Computed values

Calculations on WMnCa<sub>2</sub>N<sub>4</sub> in Pmn2<sub>1</sub>, No. 31 with r²SCAN yield a hole mass (along a) of 5.5 m_e, a hole mass (along c) of 13 m_e and a hole mass (along b) of 21 m_e.
Calculations on GaBiO<sub>3</sub> in Pnma, No. 62 with r²SCAN yield a hole mass (along b) of 1.1 m_e, a hole mass (along a) of 1.2 m_e and a hole mass (along c) of 3.2 m_e.
Calculations on ThCu<sub>2</sub>Rb<sub>2</sub>Se<sub>4</sub> in C2/m, No. 12 with r²SCAN+rVV10 yield a hole mass (along b) of 0.39 m_e and a hole mass (along a) of 2.8 m_e.
Calculations on BaWO2F4 in P2/c with r²SCAN yield a hole mass (at 3° from the normal to the bc plane) of 16 m_e and a hole mass (along b) of 46 m_e.
Calculations on ZrSn2Se4 in Pbam with r²SCAN+rVV10 yield a hole mass (along a) of 0.31 m_e, a hole mass (along c) of 0.77 m_e and a hole mass (along b) of 1.0 m_e.
Calculations on X1-La<sub>2</sub>SiO<sub>5</sub> with r²SCAN yield a hole mass (along b) of 1.6 m_e, a hole mass (at 3° from the normal to the ab plane) of 2.8 m_e and a hole mass (at 3° from a) of 7.5 m_e.
With r²SCAN+rVV10, we obtain for C<sub>16</sub>H<sub>13</sub>NO<sub>7</sub>Zn in P-1, No. 2 a hole mass (at 6° from a) of 1.1 m_e and a hole mass (at 2° from c) of 7.5 m_e.
Calculations on Cs4RbReO6 in C2/m with r²SCAN yield a hole mass (at 8° from [101]) of 3.8 m_e, a hole mass (along b) of 7.7 m_e and a hole mass (at 11° from [10−1]) of 11 m_e.
Calculations on K2AsH in Cmcm with r²SCAN+rVV10 yield a hole mass (along b) of 1.6 m_e, a hole mass (along c) of 7.7 m_e and a hole mass (along a) of 8.3 m_e.
Calculations on TlH<sub>2</sub>Cl<sub>3</sub> in C2/c, No. 15 with r²SCAN yield a hole mass (at 7° from [10−1]) of 0.81 m_e, a hole mass (along b) of 1.6 m_e and a hole mass (at 20° from [101]) of 2.0 m_e.
With r²SCAN+rVV10, we obtain for CsLuZnSe3 in Cmcm a hole mass (along a) of 0.25 m_e, a hole mass (along c) of 1.6 m_e and a hole mass (along b) of 4.8 m_e.
Calculations on Ba<sub>2</sub>Rb<sub>2</sub>CsBr<sub>7</sub> in Imm2, No. 44 with r²SCAN+rVV10 yield a hole mass (along a) of 2.1 m_e and a hole mass (along c) of 2.6 m_e.
Calculations on C5H9NS2 in P-1 with r²SCAN+rVV10 yield a hole mass (at 14° from [1−10]) of 3.4 m_e, a hole mass (at 14° from the normal to the ab plane) of 6.9 m_e and a hole mass (at 15° from [110]) of 13 m_e.
With r²SCAN+rVV10, we obtain for HfAc<sub>2</sub>Tl<sub>2</sub>S<sub>6</sub> in C2/m, No. 12 a hole mass (at 6° from the normal to the ab plane) of 0.33 m_e, a hole mass (along b) of 0.77 m_e and a hole mass (at 6° from a) of 1.3 m_e.
Calculations on MoSeS in P-3m1, No. 164 with r²SCAN+rVV10 yield a hole mass (in the ab plane) of 0.76 m_e and a hole mass (along c) of 3.0 m_e.
Calculations on Mo<sub>2</sub>CrAgO<sub>8</sub> in P-3m1, No. 164 with r²SCAN+U yield a hole mass (in the ab plane) of 5.9 m_e and a hole mass (along c) of 3.2 m_e.
Calculations on SnSrSiS<sub>4</sub> in P2<sub>1</sub>/m, No. 11 with r²SCAN yield a hole mass (along b) of 0.65 m_e, a hole mass (at 13° from [101]) of 0.97 m_e and a hole mass (at 2° from [10−1]) of 1.8 m_e.
With r²SCAN+U, we obtain for CeBi2MnO6 in R3 a hole mass (in the ab plane) of 4.7 m_e and a hole mass (along c) of 2.2 m_e.
With r²SCAN+U+rVV10, we obtain for TiAtCl<sub>2</sub> in Amm2, No. 38 a hole mass (along a) of 1.3 m_e, a hole mass (along b) of 6.8 m_e and a hole mass (along c) of 12 m_e.
With r²SCAN+rVV10, we obtain for CsBr<sub>4</sub> in P2<sub>1</sub>/c, No. 14 a hole mass (along b) of 5.2 m_e, a hole mass (at 11° from c) of 7.3 m_e and a hole mass (at 11° from the normal to the bc plane) of 8.1 m_e.
With r²SCAN+rVV10, we obtain for ordered Cs<sub>0.25</sub>K<sub>0.5</sub>Li<sub>0.25</sub>Br in Cmcm, No. 63 a hole mass (along a) of 1.7 m_e and a hole mass (along b) of 21 m_e.
With r²SCAN+rVV10, we obtain for K3LaY2Se6 in C2/m a hole mass (along a) of 0.62 m_e, a hole mass (along b) of 0.62 m_e and a hole mass (normal to the ab plane) of 3.1 m_e.
Calculations on CuLaOTe in P4/nmm, No. 129 with r²SCAN yield a hole mass (in the ab plane) of 0.44 m_e and a hole mass (along c) of 2.4 m_e.
Calculations on C<sub>4</sub>H<sub>10</sub>Cl<sub>4</sub>S<sub>2</sub>Te in P2<sub>1</sub>, No. 4 with r²SCAN+rVV10 yield a hole mass (along b) of 2.2 m_e, a hole mass (at 4° from [10−1]) of 3.6 m_e and a hole mass (along [101]) of 14 m_e.